First-principles data

Q: What does r2SCAN give for Pt₃CeB (P4mm)?
A: The R(450 nm) is 55 %, the R(550 nm) is 53 %, the R(633 nm) is 62 % and the R(650 nm) is 61 %.

Q: What does r²SCAN+rVV10 give for CuPt-ordered In₂SbAs?
A: The R(450 nm) is 38 %, the R(550 nm) is 39 %, the R(633 nm) is 42 % and the R(650 nm) is 43 %.

Task: estimate the r2SCAN result for InZr₄AsN₂ (P6̄m2).
Answer: R(450 nm) 54 %, R(550 nm) 52 %, R(633 nm) 54 % and R(650 nm) 54 %

Task: estimate the r2SCAN result for Ta₃CS₃ (P2₁/m).
Answer: R(450 nm) 47 %, R(550 nm) 50 %, R(633 nm) 48 % and R(650 nm) 48 %